Within r2SCAN meta-GGA, Cr₃F₈ (Immm) is found to have a site magnetic moment (max.) of 3.01 μB, a saturation magnetisation μ_0M_s of 0.00 T and a FM stabilisation energy against the most favourable competing order of -7 meV per magnetic atom. Li₂ReN₃ (Cmc2₁) was studied in GGA-PBE, where its total magnetic moment per atom equals 0.00 μB per atom. ThVO4 (I41/amd) was studied in r2SCAN meta-GGA, where its formation energy equals -3.37 eV per atom. SrLu₂O₄ (strontium lutetium oxide) (Cmcm) was studied in r²SCANh, where its mean atomic volume equals 14.0 Å^3/atom.